(010) PbCd$_{3}$S$_{4}$ surface [#8], 6.3 Å slab / PBEsol / electron affinity: 3.63 eV
(11-20) Co$_{2}$Pd$_{3}$Ni$_{2}$ surface [#160], 6.5 Å slab / r2SCAN / density of states within about 0.2 eV of the Fermi level: 0.873 states/eV per atom / spin polarisation near the Fermi level: -64.73 % / largest spin moment on one atom: 2.251 μB
(110) ordered Sr$_{0.5}$Ca$_{0.5}$O surface [#123], 7.4 Å slab / PBEsol / surface energy: 0.58 J/m²
(11-20) CuGeAsS surface [#160], 7.6 Å slab / HSE12s / electron affinity: 4.61 eV
(10-10) LaPdGa surface [#189], 6.2 Å slab / PBEsol / calculated band gap: 0.00 eV
(010) Fe$_{2}$Co$_{2}$Al$_{7}$ surface [#12], 7.4 Å slab / MS1 (remark: doubtful) / work function: 3.90 eV
Ag$_{2}$Cr$_{2}$O$_{7}$ [#12], lead substituting for silver (Pb$_\text{Ag}$), substituted fraction x = 1/6 / r2SCAN+rVV10 / calculated widest gap near the Fermi level: 0.871 eV / calculated gap between filled and empty levels: 0.000 eV
PtSeTe [#12], neutral interstitial hydrogen (H$_\text{i}$), 36-site supercell, all Δμ = 0 relative to the elemental phases / TM (remark: doubtful: it includes the strain energy of another functional's geometry) / defect formation energy: 0.66 eV
HfZrMoZn [F-43m], (110) surface, 7.0 Å film / HSE06 / work function: 4.37 eV
In$_{2}$AlN$_{3}$ [#8], neutral indium vacancy (V$_\text{In}$) (site 2 of 4), 36-atom supercell / r2SCAN / mean outward shift of the defect site's first shell of neighbours: 0.193 Å / largest shift of a host atom: 0.298 Å
GdIn [R-3m] / mBEEF / net moment: 3.74 μB per atom
Zn$_{4}$S$_{2}$SeTe [#115], neutral selenium-on-tellurium antisite (Se$_\text{Te}$), 32-atom supercell / r2SCAN0 / calculated widest gap near the Fermi level: 2.897 eV / calculated gap between filled and empty levels: 2.897 eV